Nb4N3 (space group I4/mmm, tetragonal), tin interstitial migration; RPBE on r2SCAN geometries (remark: not checked against measurements); migration barrier within the (001) plane: 2.65 eV; upper bound on the 3D migration barrier: 3.53 eV; highest saddle-point energy along the Sn diffusion path relative to bulk Sn: 9.94 eV